r2SCAN meta-GGA run on Mn at the coincidence interface of Mo(110) with Al-terminated α-Al2O3(0001), most stable site, one solute atom per 0.77 nm², matched at 11:4 surface cells, rotated by 7.1°, Al2O3 strained by 2.4% and -3.9% (remark: an idealized interface, with no sites tried inside the Al2O3) finished: shortest Mn-O distance from the solute = 1.98 Å, shortest Mn-Mo distance from the solute = 2.51 Å, shortest Mn-Al distance from the solute = 2.62 Å, Bader charge of the Mn solute = 0.43 e, Hirshfeld magnetic moment of the Mn solute = 3.64 μB, Voronoi volume of the Mn solute = 14.0 Å³
r2SCAN meta-GGA run on Mn at the coincidence interface of Rh(111) with O-terminated α-quartz SiO2(0001), most stable site, one solute atom per 0.81 nm², matched at 13:4 surface cells, rotated by 13.9°, SiO2 strained by -1.5% and -1.5% (remark: an idealized interface, with no sites tried inside the SiO2) finished: shortest Mn-O distance from the solute = 1.94 Å, shortest Mn-Rh distance from the solute = 2.68 Å, Bader charge of the Mn solute = 1.22 e, Hirshfeld magnetic moment of the Mn solute = 3.83 μB, Voronoi volume of the Mn solute = 13.1 Å³